Computed values

PET-OMat-S (machine-learned potential) run on HfNb2CN2(001) surface [Immm, No. 71], 18.8 Å thick film finished: surface energy = 1.8 J/m2
PBE0@PBE run on InS [P6_3/mmc, No. 194], 2D sheet, thickness of 4 layers finished: electron affinity = 4.3 eV
DFT-PBEsol run on Ga2AlP2As [P3m1, No. 156] (remark: without LO-TO splitting) finished: highest zone-center phonon = 433 cm-1
DFT-PBEsol run on LaYSc2O6 [Cm] finished: hole mass (harmonic mean over directions) = 1.797 m_e
DFT (LDA) run on Sc2VN3 [P-3m1], (10-10) surface, 7.9 Å film finished: density of states within about 0.2 eV of the Fermi level = 0.442 states/eV per atom
vdW-DF run on MgZn3O4(11-20) surface [P3m1, No. 156], 6.5 Å thick film finished: ionization potential = 5.8 eV
AM05 run on L10 PdAu [P4/mmm, No. 123] finished: mean Fermi velocity = 5.024 10⁵ m/s
PET-OMat-S (machine-learned potential) run on W2Cr2P3N [P3m1, No. 156] finished: formation energy = -0.3 eV/atom
DFT-PBEsol run on CaCr2O4 spinel finished: magnetic moment = 0.9 μB/atom
DFT (LDA) run on NbSiC2(10-10) surface [P6_3mc, No. 186], 11.0 Å thick film finished: density of states within about 0.2 eV of the Fermi level = 0.348 states/eV per atom
PET-OMAD-S (machine-learned potential) run on Pt3Pd2 [C2/m], (100) surface, 12.0 Å film finished: surface energy = 1.7 J/m2
PBE0 run on Ge4Si [Imma, No. 74] finished: calculated widest gap near the Fermi level = 1.500 eV, calculated gap between filled and empty levels = 1.500 eV [expt.: Ge0.8Si0.2 (alloy, Fd-3m): band gap 0.86 eV (single crystal)]
rVV10 run on α-GeSe [Pnma, No. 62], 2D sheet, thickness of 4 layers finished: cleavage energy = 0.5 J/m2
WC run on Ta2NbSi6(001) surface [C222, No. 21], 13.1 Å thick film finished: work function = 4.2 eV
DFT-PBEsol run on HfZr3CN3 [I4mm] finished: lattice constant a = 4.567 Å, lattice constant c = 9.147 Å
PET-OMat-S (machine-learned potential) run on Ga2TeSe [R-3m], (11-20) surface, 4.0 Å film finished: surface energy = 0.1 J/m2